Calculated properties

Crystal  Space group  Case  Theory  Remark  Energy relative to the solution obtained from ferromagnetic initial spins [meV per V atom]
SrVF6  R-3m  no spin  LDA+U  doubtful: it includes the strain energy of another functional's geometry  849.9
HfVSn₂S₈ (hafnium vanadium tin sulfide)  P3m1  spin-unpolarized  LDA  doubtful: it includes the strain energy of another functional's geometry  107.7
VPt₂S₆ (vanadium platinum sulfide)  R3̄  ferromagnetic (0001) planes stacked antiferromagnetically  LDA  doubtful: it includes the strain energy of another functional's geometry  20.21
Hf1 Se3 Te1 V1  Pm  ferromagnetic (001) planes stacked antiferromagnetically  r²SCAN+D3(BJ)  doubtful: it includes the strain energy of another functional's geometry  74.04
intermetallic Ta₅VPt₂  P4̄m2  ferromagnetic (110) planes stacked antiferromagnetically  r²SCAN  doubtful: it includes the strain energy of another functional's geometry  51.65
vanadium tetrafluoride  P2₁/c  spin-unpolarized  r²SCAN+D3(BJ)  -  501.2
1T-vanadium ditelluride  P3̄m1  ferromagnetic (101̄1) planes stacked antiferromagnetically  MS-PBEl  doubtful: it includes the strain energy of another functional's geometry  -35.41
Ba₃V₂O₇ (barium vanadium oxide)  I4/mmm  spin-unpolarized  SCAN+rVV10  doubtful: it includes the strain energy of another functional's geometry  143.3
Ca₂VO₄ (calcium vanadium oxide)  Pbam  spin-unpolarized  LDA+U  doubtful: it includes the strain energy of another functional's geometry  614.2
V₂TaNbO₈ (vanadium tantalum niobium oxide)  Cmm2  spin-unpolarized  LDA  doubtful: it includes the strain energy of another functional's geometry  43.72
Nb1 Se4 Te2 V2  P3m1  spin-unpolarized  LDA  doubtful: it includes the strain energy of another functional's geometry  -2.72
AlVNb₂O₈ (aluminum vanadium niobium oxide)  Cm  ferromagnetic (110) planes stacked antiferromagnetically  TM  doubtful: it includes the strain energy of another functional's geometry  -22.16